First-principles data

a-InGaZnO4 at a low density of 4.75 g/cm³, H atom (neighbours In at 1.88 Å (which has 4 O), In at 1.97 Å (4 O); nearest O at 2.73 and 2.85 Å) at an O vacancy holding one H (charge 0; as H on metal; the missing O was bonded to 3 In; nearest metals In at 2.3 Å, In at 2.3 Å, In at 3.0 Å, Zn at 3.2 Å and Ga at 3.2 Å)
functional: r²SCAN
remark: not checked against measurements; a learned potential made the glass; this form is never the stable one in HSE06
isotropic ¹H hyperfine coupling: 64 MHz
principal ¹H hyperfine value (smallest in size): 62.4 MHz
principal ¹H hyperfine value (middle in size): 62.7 MHz
principal ¹H hyperfine value (largest in size): 67.0 MHz

monoclinic HfO2 (P2_1/c), Pd-on-Hf substitution, charge +1, spin 1/2, about C1 symmetry, nucleus: Hf with 7 O at 2.04 to 2.32 Å, 2.32 Å from the atom with the most spin
functional: DD-PBE0 on HSE06 geometries
remark: hardly checked against measurements for such a metal; the isotropic part lacks core polarization
isotropic ¹⁷⁷Hf hyperfine coupling a: -11.7 MHz
axial ¹⁷⁷Hf hyperfine coupling b (A∥ = a + 2b): -0.58 MHz

Mo((CH3)3CN)2(N(CH3)2)2* → Mo((CH3)3CN)(N(CH3)2)2* + (CH3)3CN* on Mo(321) at an Al precoverage of 5.4 nm⁻², slab area 1.67 × 10⁻¹⁴ cm² per cell
functional: harmonic transition-state theory on RPBE//rev-vdW-DF2
remark: may be too fast, as any rise to the separated fragments isn't counted; the reactant is unbound in this method, so this means little
log10 of the forward rate constant in s⁻¹ (200 °C): 13.0
log10 of the forward rate constant in s⁻¹ (300 °C): 13.1
log10 of the forward rate constant in s⁻¹ (400 °C): 13.1

Mg_Al defect near the interface between amorphous Al2O3 and the amorphous InGaZnO4 beneath it, a-Al2O3 side, 0.5 Å from interface 2, site with 4 O nearest neighbors
functional: TASK
remark: one site in one model; involves a charge at which the stack's own anions bond to each other; not converged with the cell's size; the same calculation in HSE06 missed its lab check
effective correlation energy U (charge 0): 0.53 eV

bilayer of GaSe-type GaInSe2 (Se-In-Ga-Se from the bottom) on SnSe2 in AbC BccB stacking, bottom-up stacking notation, uppercase anions, strained into a commensurate 1×1 cell
functional: r2SCAN+rVV10
remark: not checked against measurements
valence band maximum relative to the vacuum above (at 0.25 of the way from Γ to K): -5.925 eV
share of the valence band maximum on layer 1 from the bottom: 22 %
share of the valence band maximum on layer 2 from the bottom: 78 %
conduction band minimum relative to the vacuum above (at M): -4.997 eV
share of the conduction band minimum on layer 1 from the bottom: 97 %
share of the conduction band minimum on layer 2 from the bottom: 3 %

amorphous mixed oxide of indium, gallium and zinc in the atomic proportions 3:1:1, In atom (bonded to 6 O; 3.73 Å from the defect) at an O vacancy holding two H (charge +2; as one H on metal and a hydroxyl; the missing O was bonded to 4 In; nearest metals In at 2.1 Å, In at 2.5 Å, In at 2.6 Å, In at 3.1 Å and In at 3.7 Å)
functional: LAK on r2SCAN geometries
remark: such values missed their lab check, which had only other elements; a learned potential made the glass
quadrupole coupling C_Q of ¹¹⁵In: -188 MHz

In-Zn-O in the amorphous phase (In:Zn at. ratio 1:1), O atom (bonded to 3 In; 3.17 Å from the defect) at an O vacancy (charge 0; the missing O was bonded to 1 In and 2 Zn; nearest metals In at 1.2 Å, Zn at 1.8 Å, Zn at 1.8 Å, In at 3.4 Å and Zn at 3.5 Å)
functional: r²SCAN
remark: not checked against measurements; a learned potential made the glass; with the core hole its sign may differ
initial-state O 1s binding-energy shift (relative to its element's mean in the defect-free film): -0.24 eV
initial-state O 1s binding-energy shift (relative to the same atom without the defect): -0.01 eV

In-Ga-O in the amorphous phase (In:Ga at. ratio 1:2), Ga atom (bonded to 5 O; 3.41 Å from the defect) at an O vacancy holding one H (charge +1; as H on metal; the missing O was bonded to 1 In and 3 Ga; nearest metals Ga at 1.9 Å, Ga at 1.9 Å, Ga at 2.2 Å, In at 2.3 Å and Ga at 3.4 Å)
functional: LAK on r2SCAN geometries
remark: such values missed their lab check; a learned potential made the glass
quadrupole coupling C_Q of ⁷¹Ga: -19.1 MHz

Ru(0001) with 1 ML of H in fcc sites, C atom (in a molecule with no bond to the surface; bonded to H, O and C) of intact adsorbed benzaldehyde, 0.99 nm⁻² coverage
functional: r2SCAN ΔSCF on r2SCAN+rVV10 geometries
remark: its lab check passed, but had no case like this; a charge-transfer final state, so the main line may lie higher
core-level C 1s binding energy (from the Fermi level, calibrated to one measured line): 285.71 eV

the gas-phase dissociative electron attachment e⁻ + LaH(NEtMe)2 → LaH(NEtMe) + NEtMe⁻
functional: B2GP-PLYP-D3(BJ)//ωB97X-D3(BJ)
remark: not checked against measurements
thermochemical threshold energy at 0 K: 3.01 eV

Ga-Zn-O in the amorphous phase (Ga:Zn at. ratio 1:5), O atom (bonded to 1 Ga and 3 Zn; 3.50 Å from the defect) at interstitial H (charge -1; as a hydroxyl; nearest metals Zn at 2.5 Å, Zn at 2.5 Å, Zn at 2.8 Å, Zn at 2.9 Å and Ga at 3.0 Å)
functional: r²SCAN
remark: such values missed their lab check; a learned potential made the glass; metals trap two of the electrons, and in HSE06 such forms are almost never as stable as charge +1; includes a lasting rearrangement of the glass
quadrupole coupling C_Q of ¹⁷O: 2.98 MHz
field-gradient asymmetry η: 0.54

adsorbate-free rutile-type TiO2(110), ordered monolayer of the alcohol C4H10O (R-OH → RO* + H*, R = butyl, H* on a surface anion), Γ = 3.49 molecules nm⁻², 2/cell
functional: rev-vdW-DF2
remark: this kind of calculation missed its lab check; sensitive to the slab's thickness; such changes were mostly too negative; protons moved, so the layer isn't quite the equation's product
change in work function on coating (the step in the vacuum level, with no band bending): -1.63 eV

α-cristobalite SiO2(101) slab with single (Q3) silanols at a coverage of 4.9 nm⁻², surface O atom (bonded to Si, and to V of the adsorbate; 0.1 Å above the adsorbate-free surface's top heavy atom) beside the adsorbed product of the step O-H* + VOCl3 → O-VCl3(OH)*, 0.61 nm⁻² coverage
functional: HSE06 ΔSCF on r2SCAN+rVV10 geometries
remark: its lab check passed, but had no case like this; the product may have lower forms
core-level O 1s binding energy (from the vacuum level of the adsorbate-free surface, calibrated to one measured line): 537.64 eV
core-level O 1s binding-energy shift (relative to the substrate's own line): -0.32 eV

AlN(10-10), with one NH2 on each top Al and one H on each top N, band of the bend of NH bonded to Al and Hf (mixed with the rock of NH2 bonded to Al; the lower in wavenumber of 2 such; one mode per cell) at the reacting site after the step N-H* + Hf(NMe2)4 → N-Hf(NMe2)3* + HNMe2, 0.9 nm² cell
functional: rev-vdW-DF2
remark: not checked against measurements; the product may have lower forms
infrared intensity (per cell, field normal to the surface): 2.0 km/mol

the gas-phase silylation CrO2Cl2 + SiHCl3 → CrO2(SiCl3)Cl + HCl
functional: PW6B95-D3(BJ)//ωB97X-D3(BJ)
remark: not checked against measurements; a species has a lower, rearranged form
reaction enthalpy at 298 K: 44.4 kJ/mol

first intermediate in the aqueous cleavage of the Si-O bond of Si(OH)2-O in the ring Si(OH)2O(SiH2O)4 (a cluster model of SiO2) by HF with H3PO4, 3 further explicit waters, etchant at 1 mol/L, its parts already together, associative path; at this point: adduct
functional: ωB97M-V/SMD//B3LYP-D4
Si-O Wiberg bond order (bond to the leaving group): 0.48
intrinsic atomic orbital charge on the central Si: 1.92 e
intrinsic atomic orbital charge on the leaving O: -0.98 e
Si-F Wiberg bond order (new bond): 0.51